Simulation summary

PBEsol+DMFT run on NiSn in Pmmn, No. 59 finished: largest lasting moment of a d shell in the paramagnet = 0.038 μB, largest instantaneous moment of a d shell = 0.944 μB, mass enhancement of the quasiparticles = 1.190
PBEsol+DMFT run on CsVTe3 in C2221 finished: largest lasting moment of a d shell in the paramagnet = 0.260 μB, largest instantaneous moment of a d shell = 1.944 μB, mass enhancement of the quasiparticles = 1.232
PBEsol+DMFT run on Ca₂PdO₄ in Cmmm, No. 65 finished: largest lasting moment of a d shell in the paramagnet = 0.000 μB, largest instantaneous moment of a d shell = 1.107 μB
PBEsol+DMFT run on Mn₂CoAl in F4̄3m, No. 216, ε_[001] = -1%, uniaxial finished: largest lasting moment of a d shell in the paramagnet = 3.153 μB, largest instantaneous moment of a d shell = 3.411 μB
PBEsol+DMFT run on NaTiSe₂ in I4̄m2, No. 119 finished: largest lasting moment of a d shell in the paramagnet = 0.553 μB, largest instantaneous moment of a d shell = 1.593 μB, mass enhancement of the quasiparticles = 1.530
PBEsol+DMFT run on Ru₂GaP in P4/mmm, No. 123 finished: largest lasting moment of a d shell in the paramagnet = 0.008 μB, largest instantaneous moment of a d shell = 1.459 μB, mass enhancement of the quasiparticles = 1.089
PBEsol+DMFT run on Ba₂RuZnO₆ in Fm3̄m, No. 225, ε_[111] = -1%, uniaxial (remark: not the ground state) finished: largest lasting moment of a d shell in the paramagnet = 1.418 μB, largest instantaneous moment of a d shell = 2.094 μB, mass enhancement of the quasiparticles = 2.168
PBEsol+DMFT run on Mg₂ZnCu₂O₅ in Imm2, No. 44, constrained to the Mg₂ZnCd₂O₅ lattice finished: largest lasting moment of a d shell in the paramagnet = 0.959 μB, largest instantaneous moment of a d shell = 0.982 μB